DD-PBE0 on HSE06 geometries gives antimony substituting for nitrogen (SbN) in beta-Si3N4 (charge +1, spin 1/2, on the N site with 3 Si at a mean 1.74 Å, about Cs symmetry, nucleus: Si with 4 N at 1.68 to 1.96 Å, 2.61 Å from the atom with the most spin) (remark: this charge is never the stable one; the isotropic part lacks core polarization) an isotropic ²⁹Si hyperfine parameter A_iso of -3.64 MHz and a ²⁹Si anisotropic hyperfine parameter b (with A∥ = a + 2b) of -12.1 MHz.

PBEsol on HSE06 geometries gives the nitrogen–vacancy pair (VSi–NSi) in Si-I (charge 0, spin 1/2, about Cs symmetry, nucleus: Si with 4 Si at 2.35 to 2.36 Å, 5.88 Å from the atom with the most spin) (remark: the isotropic part lacks core polarization) an isotropic ²⁹Si hyperfine parameter A_iso of -14.1 MHz and a ²⁹Si anisotropic hyperfine parameter b (with A∥ = a + 2b) of -1.55 MHz.

DD-PBE0 on HSE06 geometries gives the hydrogen–aluminum complex (H_i–Al_Si) in 4H-SiC (4H polytype, charge -1, spin 1/2, on the quasi-cubic site of Si, about Cs symmetry, nucleus: Si with 4 C at 1.89 to 1.91 Å and 1 H at 2.02 Å, 2.02 Å from the atom with the most spin) (remark: this charge is never the stable one; the isotropic part lacks core polarization) an isotropic ²⁹Si hyperfine parameter A_iso of -31.1 MHz and a ²⁹Si anisotropic hyperfine parameter b (with A∥ = a + 2b) of 0.34 MHz.

PBEsol on HSE06 geometries predicts that phosphorus substituting for oxygen (PO) in alpha-quartz SiO2 (charge +1, spin 1, about C1 symmetry, nucleus: Si with 3 O at 1.59 Å and 1 P at 2.23 Å, 2.23 Å from the atom with the most spin) (remark: the ground state is unsure; the isotropic part lacks core polarization) has an isotropic ²⁹Si hyperfine parameter A_iso of -10.9 MHz and a ²⁹Si anisotropic hyperfine parameter b (with A∥ = a + 2b) of -1.95 MHz.

r²SCAN on HSE06 geometries predicts that a vacancy of Ge next to a vacancy of Si in zinc-blende SiGe in F-43m (an ordered alloy, charge -1, spin 1/2, about C1 symmetry, nucleus: Si with 4 Ge at 2.39 to 2.43 Å, 5.88 Å from the atom with the most spin) (remark: the ground state is unsure; sensitive to the k-mesh; the isotropic part lacks core polarization) has an isotropic ²⁹Si hyperfine parameter A_iso of -29.4 MHz and a ²⁹Si anisotropic hyperfine parameter b (with A∥ = a + 2b) of -6.14 MHz.

r²SCAN on HSE06 geometries gives iron substituting for silicon (FeSi) in sinoite (Si2N2O) (charge +1, spin 3/2, about C1 symmetry, nucleus: Si with 1 O at 1.61 Å and 3 N at 1.71 to 1.75 Å, 3.04 Å from the atom with the most spin) (remark: the ground state is unsure; the isotropic part lacks core polarization) an isotropic ²⁹Si hyperfine parameter A_iso of -6.62 MHz and a ²⁹Si anisotropic hyperfine parameter b (with A∥ = a + 2b) of -0.95 MHz.